| crystal | space group | system | functional | remark | surface energy per unit area [J/m²] |
|---|---|---|---|---|---|
| Pt3AuZn4 | No. 123 | (110) surface, film 10.1 angstroms in thickness | WC | doubtful: it includes the strain energy of another functional's geometry | 2.02 |
| SrGaAlSe4 | No. 125 | (100) surface, film 3.8 angstroms in thickness | DFT-HSE06 | - | 0.22 |
| SrNiSi2 | R3m | (11-20) surface, 7.8 Å film | DFT-HSE06 | doubtful: it includes the strain energy of another functional's geometry | 0.92 |
| rutile GeO2 | P42/mnm | (100) surface, 6.6 Å film | MACE-MPA-0 (machine-learned potential) | - | 0.90 |
| NiAgCu2 | No. 166 | (11-20) surface, film 5.2 angstroms in thickness | DFT (LDA) | doubtful: it includes the strain energy of another functional's geometry | 2.19 |
| Sc3VRu4 | No. 123 | (110) surface, film 6.6 angstroms in thickness | DFT-PBEsol | - | 2.29 |
| MgSnZn2O4 | No. 8 | (010) surface, film 6.7 angstroms in thickness | DFT-PBEsol | - | 0.51 |
| Rb2MgHF3 | No. 71 | (100) surface, film 6.1 angstroms in thickness | r2SCAN+rVV10 | - | 0.51 |